Calculated properties

crystal & system & method & remark & result \\
\hline
bare Cu(100) surface & reaction BuSH → SBu* + H* (by S-H scission; BuSH = butanethiol), A = 1.01 nm² per cell & r2SCAN+rVV10 & - & S–H separation at the saddle point for the bond that breaks 1.65 Å; minimum possible magnitude of the transition state's imaginary frequency 783 cm^-1; zero-point correction to the activation energy measured from the separated reactants -0.14 eV \\
bare (100) face of TiN & reaction HexSH → C6H13S* + H* (by S-H scission, on the surface's metal atoms; HexSH = hexanethiol), A = 1.16 nm² per cell & r2SCAN+rVV10 & a structure isn't fully relaxed; crowded by its periodic images & S–H separation at the saddle point for the bond that breaks 1.76 Å; minimum possible magnitude of the transition state's imaginary frequency 1024 cm^-1 \\
clean (010) surface of orthorhombic NiSi (Pnma, b < a and b < c) & reaction BuSH → SBu* + H* (by S-H scission; BuSH = butanethiol), A = 1.13 nm² per cell & r2SCAN+rVV10 & the slab has a lower form & S–H separation at the saddle point for the bond that breaks 1.48 Å; minimum possible magnitude of the transition state's imaginary frequency 233 cm^-1; zero-point correction to the activation energy measured from the separated reactants -0.08 eV \\
bare Ru(0001) & reaction EtSH → C2H5S* + H* (EtSH = ethanethiol), 1.01 nm² cell & r2SCAN+rVV10 & - & S–H separation at the saddle point for the bond that breaks 1.42 Å; minimum possible magnitude of the transition state's imaginary frequency 109 cm^-1 \\